DFT results

r2SCAN meta-GGA run on GaAs (F-43m) with Sn on 6.25% of the As sites (1.4×10²¹ cm⁻³), periodic array of neutral dopants, at the undoped r2SCAN lattice, no spin-orbit coupling (remark: not checked against measurements) finished: depth of the Fermi level below the VBM = 0.288 eV, E_C − E_F = 1.040 eV
r2SCAN meta-GGA run on Co atom dissolved interstitially in amorphous Nb2O5, cell average, taking the minimum-energy configuration from each cell (remark: not checked against measurements; a learned potential made the glass; an electronic state is unsure) finished: (+2/+1) double donor level above the valence band = 2.82 eV
r2SCAN meta-GGA run on CuAu-type InGaAs2, Os atom occupying a Ga lattice site, In and Ga in alternate (001) planes (the real alloy is mostly random), charge +1, atom: Ga with 4 As at 2.47 to 2.54 Å, 4.1 Å from the defect finished: ground-state Bader charge of Ga = 0.66 e, Bader charge difference Δq of Ga (defective minus pristine crystal) = -0.02 e
RPBE-D3//r2SCAN+rVV10 run on Hf(NMe2)4 adsorbed on AlN(0001), with OH on three in four of the top Al atoms and H2O on the rest, coverage 1.00 per nm², reacted: HfC8H26N4 (with H2 from the surface, on O), 1 C-H bond opened and 1 N-H bond formed (remark: not checked against measurements; the slab has an unscreened polarization field; the surface is metastable, as it has a lower form; other products may be lower) finished: reaction energy for chemisorption from the gas, with reaction at the surface (negative = exothermic) = -1.98 eV
r2SCAN + harmonic transition-state theory run on RuO2 [P42/mnm], S migration by the interstitial mechanism, in the fastest direction, nearly isotropic (remark: not checked against measurements; run without spin, though r2SCAN would give the crystal moments; a lower path may have been missed; most of the impurity would be trapped at vacancies, so a measured diffusivity would be lower) finished: log₁₀ D (D in m²/s) at 100 °C = -29.0, log₁₀ D (D in m²/s) at 400 °C = -18.9, log₁₀ D (D in m²/s) at 800 °C = -14.2, Arrhenius activation energy E_a of diffusion at 400 °C = 1.69 eV, log₁₀[D₀/(m² s⁻¹)] at 400 °C = -6.3
RPBE//r2SCAN+rVV10 run on α-cristobalite SiO2(101) slab with 4.9 single Si–OH groups per square nanometer of surface, reaction O-H* + O-Sn(NMe2)3* → (O)2Sn(NMe2)2* + HNMe2 (later ligand exchange; following O-H* + Sn(NMe2)4 → O-Sn(NMe2)3* + HNMe2; the grafted Sn is bonded to one O of the surface), cell area 1.63 nm² (remark: not checked against measurements) finished: energy of the separated products relative to the initial state = -0.57 eV, ΔE_rxn,sep at the best site found = -0.71 eV, reaction energy with the products still adsorbed = 0.17 eV, ΔE for desorption of the volatile product = -0.73 eV
r2SCAN meta-GGA run on amorphous oxide of In and Zn in the atomic ratio 5:1, In atom (bonded to 5 O; 3.18 Å from the defect) at interstitial H (charge -1; as H on metal; nearest metals In at 1.9 Å, In at 1.9 Å, In at 3.2 Å, In at 3.2 Å and In at 3.5 Å) (remark: such values missed their lab check, which had only other elements; a learned potential made the glass; usually not the lowest form at this charge; includes a lasting rearrangement of the glass) finished: indium-115 quadrupolar coupling C_Q = 193 MHz, quadrupole asymmetry parameter η = 0.69
HSE06 hybrid DFT run on O vacancy in the near-interface region of SiO2 on strained Si0.75Ge0.25(001) (matched to Si), 0.4 Å from interface 1 in a-SiO2, coordinated by 2 Si (remark: one site in one model; one charge is only metastable; this method missed its lab check; includes rebonding) finished: defect level above the Si0.75Ge0.25 VBM for a change of charge from +2 to +1 with atoms frozen in the initial-state geometry = 0.39 eV, Franck-Condon relaxation energy in charge state +1 after the vertical transition from +2 = 0.42 eV, mass-weighted atomic displacement on charge capture or emission, ΔQ (+2/+1) = 11.2 amu^½ Å